harmonic transition-state theory on optB88-vdW//rev-vdW-DF2 gives the reaction TiCpCl3* + SiCl3* → TiCpCl2* + SiCl4* on Si/Ti-terminated Ti5Si3(0001) (remark: the same calculation in rev-vdW-DF2 missed its lab check on barriers; the program warned about an electronic state; close to its periodic image, so may depend on the cell's size; only an estimate, as no saddle converged) a common logarithm of the rate constant of the forward reaction in s⁻¹ per site, at 200 °C and unit coverages of -5.1, a common logarithm of the rate constant of the forward reaction in s⁻¹ per site, at 300 °C and unit coverages of -1.7 and a common logarithm of the rate constant of the forward reaction in s⁻¹ per site, at 400 °C and unit coverages of 0.6.

harmonic transition-state theory on r2SCAN+rVV10//rev-vdW-DF2 predicts that the reaction (CH3)3CNH2* → CH3C(CH2)(CH3)NH2* + H* on Mo(110) precovered with 1.7 PhEt per nm² (1.75 nm² cell, PhEt: ethylbenzene) (remark: the same calculation in rev-vdW-DF2 missed its lab check on clean surfaces' barriers; the layer rearranges into a higher form than its reference, and a lower one may exist; the search may have missed a lower arrangement of the layer; may be too fast, as any rise to the separated fragments isn't counted) has a base-10 logarithm of the forward reaction rate constant in s⁻¹ at 200 °C of 4.6, a base-10 logarithm of the forward reaction rate constant in s⁻¹ at 300 °C of 5.9 and a base-10 logarithm of the forward reaction rate constant in s⁻¹ at 400 °C of 6.9.

harmonic transition-state theory on r2SCAN+rVV10//rev-vdW-DF2 gives Cl loss from adsorbed Al(CH3)2Cl to give Al(CH3)2* and Cl* on the Al/Rh termination of RhAl(110) after preadsorption of 7.9 CH3/nm² (1.01 nm² of surface per periodic cell) (remark: the same calculation in rev-vdW-DF2 missed its lab check on clean surfaces' barriers; the saddle has no imaginary mode on a rigid slab; the layer rearranges into a higher form than its reference, and a lower one may exist; may be too fast, as any rise to the separated fragments isn't counted) a base-10 logarithm of the forward reaction rate constant in s⁻¹ at 200 °C of -13.4, a base-10 logarithm of the forward reaction rate constant in s⁻¹ at 300 °C of -9.2, a base-10 logarithm of the forward reaction rate constant in s⁻¹ at 400 °C of -6.3 and a log10 of the probability of reaction per impinging gas molecule at 300 °C, provided the layer does not block it of -20.6.

harmonic transition-state theory on RPBE//rev-vdW-DF2 predicts that the surface step MeCp* → cyclo[C(CH2)CHCHCHCH]* + H* on Rh(100) has a base-10 logarithm of the forward reaction rate constant in s⁻¹ at 200 °C of 8.7, a base-10 logarithm of the forward reaction rate constant in s⁻¹ at 300 °C of 9.4, a base-10 logarithm of the forward reaction rate constant in s⁻¹ at 400 °C of 9.8 and a log10 kb (s⁻¹ per site, unit coverages) at 300 °C of 7.2.

harmonic transition-state theory on r2SCAN+rVV10//rev-vdW-DF2 predicts that the reaction AlH2(dmap)* → AlH(dmap)* + H* on Al/Cu-terminated θ-CuAl2(101) (dmap: 1-dimethylamino-2-propoxide) (remark: the same calculation in rev-vdW-DF2 missed its lab check on barriers; a bond is so stretched that an adsorbate may be little more than its pieces; the path may not begin at the reactant's pose) has a base-10 logarithm of the forward reaction rate constant in s⁻¹ at 200 °C of 9.1, a base-10 logarithm of the forward reaction rate constant in s⁻¹ at 300 °C of 9.7 and a base-10 logarithm of the forward reaction rate constant in s⁻¹ at 400 °C of 10.2.

harmonic transition-state theory on rev-vdW-DF2 predicts that the reaction CH3CH2I* → C2H5* + I* on Ru(0001) precovered with 1.3 hfac per nm² (1.59 nm² cell, hfac: hexafluoroacetylacetonate) (remark: this method missed its lab check on clean surfaces' barriers; further bonds break past the saddle) has a base-10 logarithm of the forward reaction rate constant in s⁻¹ at 200 °C of 11.0, a base-10 logarithm of the forward reaction rate constant in s⁻¹ at 300 °C of 11.3, a base-10 logarithm of the forward reaction rate constant in s⁻¹ at 400 °C of 11.5 and a log10 kb (s⁻¹ per site, unit coverages) at 300 °C of -1.6.

harmonic transition-state theory on r2SCAN+rVV10//rev-vdW-DF2 gives the reaction Ir(C2H4)2(acac)* + O* → Ir(CH3C(O)CHC(CH2)O)(C2H4)2* + OH* on Ir(100) (acac: acetylacetonate) (remark: the same calculation in rev-vdW-DF2 missed its lab check on barriers) a common logarithm of the rate constant of the forward reaction in s⁻¹ per site, at 200 °C and unit coverages of 6.1, a common logarithm of the rate constant of the forward reaction in s⁻¹ per site, at 300 °C and unit coverages of 7.0 and a common logarithm of the rate constant of the forward reaction in s⁻¹ per site, at 400 °C and unit coverages of 7.7.

harmonic transition-state theory on RPBE//rev-vdW-DF2 predicts that SiH2I2* → SiHI2* + H* on Mo3Si(110), Si-terminated, 3.0 CO nm⁻² precoverage (1.35 nm² of surface per periodic cell) (remark: it may split as it lands) has a base-10 logarithm of the forward reaction rate constant in s⁻¹ at 200 °C of 12.3, a base-10 logarithm of the forward reaction rate constant in s⁻¹ at 300 °C of 12.5 and a base-10 logarithm of the forward reaction rate constant in s⁻¹ at 400 °C of 12.6.